According to r²SCAN+rVV10, Cs3Y3HfS8 (R-3m) has an electron effective mass of 0.57 electron masses.
At the r2SCAN level, Y$_2$MgAu$_3$Al$_4$ (P$\bar{4}$m2, No. 115) shows a resistivity times mean free path along worst axis of 19.7 ×10⁻¹⁶ Ω m².
According to r²SCAN+rVV10, C$_{10}$H$_{11}$BrN$_3$O$_3$Re (P$\bar{1}$, No. 2) has an electrons per atom (filled shells, Re 5d) of 5.8, a band centre from the valence band top (filled shells, Re 5d) of -2.42 eV, an electrons per atom (filled shells, C 2p) of 2.6, a band centre from the valence band top (filled shells, C 2p) of -5.25 eV, an electrons per atom (filled shells, O 2p) of 4.5 and a band centre from the valence band top (filled shells, O 2p) of -5.87 eV.
According to r²SCAN+rVV10 shifted to the HSE06 gap, KNa$_5$Se$_3$ (Cmcm, No. 63) has a refractive index at long wavelengths of 1.94, an electronic permittivity of 3.75, a refractive index at 589 nm of 2.04, a birefringence at long wavelengths of 0.008, a birefringence at 589 nm of 0.012 and a Abbe number of 10.
According to r2SCAN, La$_2$Ni$_4$RhSi$_3$ (P$\bar{4}$m2, No. 115) has a permittivity at 633 nm (ε1) of -6.1 and a permittivity at 633 nm (ε2) of 16.
At the r2SCAN level, Sc$_2$IrAu (P4/mmm, No. 123) shows a computed band gap with spin-orbit coupling of 0.00 eV.
According to r²SCAN+rVV10, C$_{10}$H$_{16}$BrCuN$_4$Se$_2$ (C2/c, No. 15) has a formation energy of -0.09 eV per atom.
According to r²SCAN+rVV10 shifted to the HSE06 gap, CaZrCl6 (P-31c) has a refractive index at long wavelengths of 1.86, an electronic permittivity of 3.44, a refractive index at 589 nm of 1.90, a birefringence at long wavelengths of 0.005, a birefringence at 589 nm of 0.006 and a Abbe number of 25.
According to r2SCAN, Ta$_3$V$_8$Al (P3m1, No. 156) has an absorption of a small sphere in water (400 to 700 nm) of 10 μm²/μm³ and an absorption of a small sphere in water (700 to 1350 nm) of 3.7 μm²/μm³.
At the r2SCAN level, ScAsTe (Pnma, No. 62) shows an electron mass (along a) of 0.40 m_e, an electron mass (along b) of 0.40 m_e and an electron mass (along c) of 0.42 m_e.
According to r2SCAN, ZrTiCr$_4$ (P$\bar{3}$m1, No. 164) has a quadrupole coupling size (Ti) of 1.51 MHz and a highest NQR line (Ti) of 0.317 MHz.
At the r2SCAN level, V$_5$Mo$_4$Cr (P4/mmm, No. 123) shows an interband ε2 (0.5 eV) of 88, an interband ε2 (0.75 eV) of 42, an interband ε2 (1 eV) of 30, an interband ε2 (1.25 eV) of 34, an interband ε2 (1.5 eV) of 30 and an interband ε2 (2 eV) of 28.